* Ca2TeF2 in I4/mmm, Sb substituting for Te, 1 in 5: DFT-r2SCAN unit-cell edge length a 3.935 angstrom, c 12.64 angstrom, mean distance between the dopant and its 20 nearest neighbours 3.625 angstrom, change in cell volume per atom 0.368 %
* Ir2Si in Pnma, Au-on-Si substitution (Au_Si), substitution level 1/8: DFT-r2SCAN unit-cell edge length a 5.282 angstrom, lattice parameter b 4.010 angstrom, c 7.777 angstrom, mean distance between the dopant and its 7 nearest neighbours 2.641 angstrom, change in cell volume per atom 2.045 %